## ZrCoSi [Pnma], (010) surface, 7.6 Å film
SG4 results
electron work function: 4.15 eV

## CoSeS [P3m1], sheet, 3 layers
r2SCAN+rVV10 results
remark: doubtful
electron work function: 5.64 eV

## NbCrTe5 (100) [P21/m, No. 11], 8.8 Å thin film
LDA results
electron work function: 5.02 eV

## half-Heusler LiGaSi (110), 16.4 Å thin film
HSE06 results
electron work function: 4.12 eV

## LaMnFeSi2 (100) [I-4m2, No. 119], 4.0 Å thin film
HSE06 results
electron work function: 3.37 eV

## TiPt2 (010) [Immm, No. 71], 5.7 Å thin film
HSE06 results
electron work function: 4.47 eV

## Zr2AlN (11-20) [R-3m, No. 166], 9.6 Å thin film
optPBE-vdW results
electron work function: 3.46 eV

## Sr2PdIn2Sn4 (101) [I4/mmm, No. 139], 11.4 Å thin film
r2SCAN+D3(BJ)-ATM results
electron work function: 3.81 eV

## TaW2Mo [F-43m], (110) surface, 6.7 Å film
HLE17 results
electron work function: 5.18 eV

## VAu [P21/m], (010) surface, 6.9 Å film
PBEsol results
electron work function: 4.32 eV

## ordered GaTe0.5S0.5, Ge_Ga center (next to 1 Ga, 1 S and 2 Te) in a sheet, 1/16 substitution
SOGGA results
remark: doubtful
electron work function: 3.94 eV

## Ta2WMo6 (100) [C2/m, No. 12], 12.2 Å thin film
PBEsol results
electron work function: 4.04 eV

## MnFe5Ni6 (100) [C2/m, No. 12], 6.1 Å thin film
r2SCAN results
electron work function: 4.86 eV

## ordered Ba0.8Sr0.2Zn (110) [P4/mmm, No. 123], 11.2 Å thin film
r2SCAN results
electron work function: 2.53 eV

## MgAg3Ga3 (0001) [R-3, No. 148], 10.4 Å thin film
HSE06 results
electron work function: 4.34 eV

## Pd2Ni2AgIn5 [P3m1], (11-20) surface, 6.6 Å film
r2SCAN results
electron work function: 4.44 eV